First-principles data

| crystal | symmetry | method | real relative permittivity (n² − k²) at 633 nm | Im(ε) at 633 nm |
|---|---|---|---|---|
| TiVIr2 | P4/mmm, tetragonal | r²SCAN | 15 | 29 |
| Sc3SbTe2 | C2/c, monoclinic | r2SCAN+rVV10 | 5.2 | 6.4 |
| InHf4N3 | P63/mmc, hexagonal | r²SCAN | -4.4 | 24 |
| PtAg3Au4 | Immm, orthorhombic | r²SCAN | -12 | 11 |